Crystal & Theory & Remark & Transition-state energy relative to the gas-phase reactant [eV] \\
\hline
SiClI3* dissociation into SiI3* and Cl* on the Si-terminated C49-TiSi2(021) surface (a < c < b) & RPBE//rev-vdW-DF2 & the path may rise further; only an estimate, as no saddle converged; further bonds break past the saddle & 0.72 \\